Calculated properties

With DFT-PBEsol, we obtain for rs-GaN with 33.3 cation% Yb (no applied stress, one SQS realization with cell contents Ga32Yb16N48) (remark: the same calculation in r2SCAN+rVV10 missed its lab check) an energy relative to the wurtzite phase of 376.4 meV per formula unit.
Calculations on Ca/O co-doped Al0.67Sc0.33N (2.08% Ca on metal sites, 2.08% O on anion sites) constrained to the flat-layered hexagonal geometry (no applied stress, one SQS realization with cell contents Al31Sc16CaN47O) with HSE06 on r2SCAN+rVV10 geometries (remark: not checked against measurements) yield an energy relative to the wurtzite phase of 77.7 meV per formula unit.